{"compound": "a-In–Ga–Zn–O with cation ratio In:Ga:Zn = 3:2:1", "system": "O atom (bonded to 3 In and 1 Ga; 1.53 Å from the defect) at an O vacancy (charge +2; the missing O was bonded to 2 In, 1 Ga and 1 Zn; nearest metals Ga at 2.0 Å, In at 2.1 Å, Zn at 2.2 Å, In at 2.2 Å and In at 3.4 Å)", "method": "HSE06 on r²SCAN geometries", "remark": "such values missed their lab check; a learned potential made the glass", "quadrupole coupling C_Q of ¹⁷O [MHz]": -4.99}
{"compound": "a-In–Ga–Zn–O with cation ratio In:Ga:Zn = 2:3:1", "system": "O atom (bonded to 2 Ga and 2 Zn; 3.90 Å from the defect) at interstitial H (charge -1; as H on metal; nearest metals In at 1.8 Å, Zn at 1.9 Å, Ga at 2.3 Å, In at 2.6 Å and In at 3.5 Å)", "method": "DFT (r2SCAN)", "remark": "such values missed their lab check; a learned potential made the glass; usually not the lowest form at this charge; includes a lasting rearrangement of the glass", "quadrupole coupling C_Q of ¹⁷O [MHz]": 3.39, "field-gradient asymmetry η": 0.65}